V_O with added H near the a-HfO2/a-In3GaZn2O8 interface, 5.1 Å from interface 1 on the amorphous HfO2 side by HISS (remark: one site in one model; shallow levels aren't counted; the passivant doesn't stay bonded at the defect) => energetically favored charge state with the Fermi level at the top of the valence band of amorphous In3GaZn2O8 3 e, stable charge state at the CBM of amorphous In3GaZn2O8 1 e
O vacancy with 2 added H atoms near the amorphous Al2O3/amorphous In3GaZn2O8 interface, 2.6 Å from interface 1 on the amorphous In3GaZn2O8 side by DFT (r2SCAN) (remark: one site in one model; shallow levels aren't counted; the passivant doesn't stay bonded at the defect; the defect moves or rebonds away from this site; includes a wider rearrangement of the stack) => energetically favored charge state with the Fermi level at the top of the valence band of amorphous In3GaZn2O8 4 e, stable charge state at the CBM of amorphous In3GaZn2O8 2 e